InAl (space group Cmmm, no. 65) was studied in DFT-r2SCAN, where its density of states within about 0.2 eV of the Fermi energy equals 0.394 states/eV per atom and its mean Fermi velocity ⟨vF⟩ equals 14.80 10⁵ m/s.
Mn3Co3Al2N2 (space group Pmmm, no. 47) (same cell size and shape as Mn3Co3Ga2N2) was studied in DFT-PBEsol, where its density of states within about 0.2 eV of the Fermi energy equals 0.795 states/eV per atom, its spin polarization near EF equals -4.78 % and its maximum site-projected spin moment equals 0.814 Bohr magnetons.
MgZn (space group P-6m2) was studied in DFT (LDA), where its density of states within about 0.2 eV of the Fermi energy equals 0.326 states/eV per atom and its mean Fermi velocity ⟨vF⟩ equals 11.15 10⁵ m/s.
Within DFT-PBEsol, Pt2HfSi (space group P21/m, no. 11) is found to have a density of states within about 0.2 eV of the Fermi energy of 0.424 states/eV per atom.
Within DFT (LDA), AuAlH4 (space group Cmmm, no. 65) is found to have a density of states within about 0.2 eV of the Fermi energy of 0.064 states/eV per atom.
Within DFT-PBE, tungsten (W) is found to have a density of states within about 0.2 eV of the Fermi energy of 0.451 states/eV per atom, a mean Fermi velocity ⟨vF⟩ of 7.954 10⁵ m/s, an arithmetic mean of the Voigt and Reuss shear moduli of 147.3 GPa, a Hill Young's modulus EH of 380.5 GPa, an elastic stiffness coefficient c11 of 511.5 GPa and an elastic stiffness coefficient c12 of 200.7 GPa. Measurements on W (Im-3m) find a shear modulus of 160 GPa (bcc, polycrystal), a Young's modulus of 411 GPa (fiber), a C11 of 523 GPa (bcc, single crystal, 298 K) and a C12 of 198 GPa (bcc).
Within WC, Zr4CdSnC2 (space group P-6m2, no. 187) is found to have a density of states within about 0.2 eV of the Fermi energy of 0.472 states/eV per atom.
Within r2SCAN+SOC, alpha-Sn (space group Fd-3m) (remark: doubtful) is found to have a density of states within about 0.2 eV of the Fermi energy of 0.035 states/eV per atom.
Within DFT-PBEsol, AuCu2 (space group P-3m1, no. 164) is found to have a density of states within about 0.2 eV of the Fermi energy of 0.281 states/eV per atom and a mean Fermi velocity ⟨vF⟩ of 11.06 10⁵ m/s.
Within revPBE, HgRuP2 (space group R3m, no. 160) (external pressure of 6 GPa) is found to have a density of states within about 0.2 eV of the Fermi energy of 0.724 states/eV per atom and a mean Fermi velocity ⟨vF⟩ of 4.056 10⁵ m/s.
Within DFT-PBE, NiAl2In (space group P2/m, no. 10) (+1.2% equibiaxial strain in (001)) (remark: doubtful) is found to have a density of states within about 0.2 eV of the Fermi energy of 0.297 states/eV per atom and a strain energy per atom of 1.887 meV atom⁻¹.
Within DFT-r2SCAN, PtCo2NiB4 (space group Pm, no. 6) is found to have a density of states within about 0.2 eV of the Fermi energy of 0.482 states/eV per atom.
Within RPBE, AgSbTeSe (space group R3m, no. 160) (remark: doubtful) is found to have a density of states within about 0.2 eV of the Fermi energy of 0.107 states/eV per atom.
Within DFT-r2SCAN, ScNbH2 (space group Pmmm) is found to have a density of states within about 0.2 eV of the Fermi energy of 0.382 states/eV per atom and a mean Fermi velocity ⟨vF⟩ of 3.469 10⁵ m/s.
WAs2 (space group C2/m) (on the lattice of NbAs2) was studied in DFT-PBE, where its density of states within about 0.2 eV of the Fermi energy equals 0.475 states/eV per atom.
BiTiO3 (space group R3m, no. 160) was studied in LAK, where its density of states within about 0.2 eV of the Fermi energy equals 0.686 states/eV per atom.
AgCuIn2 (space group Pmm2, no. 25) was studied in LAK, where its density of states within about 0.2 eV of the Fermi energy equals 0.271 states/eV per atom and its mean Fermi velocity ⟨vF⟩ equals 9.566 10⁵ m/s.
Within DFT (LDA), SnSTe (space group P-6m2, no. 187) is found to have a density of states within about 0.2 eV of the Fermi energy of 0.431 states/eV per atom.
WHfTe4 (space group P3m1, no. 156) (external pressure of 4 GPa) was studied in rev-vdW-DF2, where its density of states within about 0.2 eV of the Fermi energy equals 0.365 states/eV per atom.
Within DFT-PBEsol, Nb2WMo2 (space group C2/m, no. 12) (+1.2% uniaxial strain parallel to [010]) is found to have a density of states within about 0.2 eV of the Fermi energy of 0.531 states/eV per atom, a strain energy per atom of 1.542 meV atom⁻¹ and a σ (uniaxial, tension positive) of 2.852 GPa.
Within DFT-PBE, MnP-type nickel monosilicide (space group Pnma, no. 62) (+2.4% uniaxial strain parallel to [001]) is found to have a density of states within about 0.2 eV of the Fermi energy of 0.311 states/eV per atom, a strain energy per atom of 2.650 meV atom⁻¹ and a σ (uniaxial, tension positive) of 3.014 GPa.
Cu2Cr2PAs (space group P4mm, no. 99) was studied in rev-vdW-DF2, where its density of states within about 0.2 eV of the Fermi energy equals 0.488 states/eV per atom, its spin polarization near EF equals -1.37 % and its maximum site-projected spin moment equals 2.451 Bohr magnetons.
Co5Pd3 (space group P-6m2, no. 187) was studied in PW91, where its density of states within about 0.2 eV of the Fermi energy equals 1.055 states/eV per atom, its spin polarization near EF equals -58.60 % and its maximum site-projected spin moment equals 1.849 Bohr magnetons.
Within PBE+D3(BJ), In2TeP (space group Imma, no. 74) (external pressure of 4 GPa) is found to have a density of states within about 0.2 eV of the Fermi energy of 0.188 states/eV per atom.